Simulation summary

Q: What does rVV10 give for an isolated sheet of monoclinic SnWS<sub>4</sub> [Cm, #8] (layer count 2)?
A: The average DOS within approximately ±0.2 eV of the Fermi level is 0.344 states/eV per atom.

Q: What does LDA give for tetragonal Zn<sub>4</sub>Sc<sub>5</sub>La [P4/mmm, #123]?
A: The average DOS within approximately ±0.2 eV of the Fermi level is 1.081 states/eV per atom.

Q: What does HSE06+D3(BJ) give for an isolated sheet of monoclinic Nb<sub>2</sub>HfSe<sub>6</sub> [C2/m, #12] (layer count 2)?
A: The average DOS within approximately ±0.2 eV of the Fermi level is 0.382 states/eV per atom.

Task: estimate the r²SCAN result for the (11-20) rhombohedral GaZnPdCa surface [R3m, #160] (6.5 Å thick film).
Answer: average DOS within approximately ±0.2 eV of the Fermi level 0.426 states/eV per atom